DFT results

NH3/TaSi2(10-12) (Si-terminated) | rev-vdW-DF2 | zero-point energy change on adsorption 0.12 eV | net Bader charge on the adsorbate 0.05 e | work function change on adsorption (one adsorbate per 1.53 nm²) -0.60 eV | highest harmonic wavenumber of the adsorbate 3425 cm-1
bare Cu(100) substrate, ordered monolayer of the phosphonic acid C6H7O3P (R-PO(OH)2 → RPO3H* + ½ H2, R = phenyl), 5.26 molecules/nm², 2 per cell | BEEF-vdW on rev-vdW-DF2 geometries (remark: not checked against measurements; a proton has passed between the heads, so the equation gives their average form) | reaction energy per molecule (from the uncoated surface and the gas, negative if favourable) -0.88 eV
formation of the MgI⁺/Cl⁻ ion pair in electron collisions with free MgClI molecules | ωB97M-V//ωB97X-D3(BJ) (remark: not checked against measurements) | thermochemical threshold energy at 0 K 8.54 eV
pristine TiN (100) facet, surface Ti atom (bonded to 5 N, and to Cl of the adsorbate; level with the adsorbate-free surface's top heavy atom; one of 2 alike) beside intact adsorbed MoO2Cl2, at a coverage of 0.86/nm² | PBEsol ΔSCF on r²SCAN+rVV10 geometries (remark: its lab check passed, but had no case like this) | core-level Ti 2p3/2 binding-energy shift (relative to the substrate's own line) 0.27 eV